DFT results

compound, symmetry, case, theory, V/N [Å³/atom]
K2NaBi, P63/mmc, -3% biaxial strain in the (0001) plane, MACE-MPA-0 (machine-learned potential), 39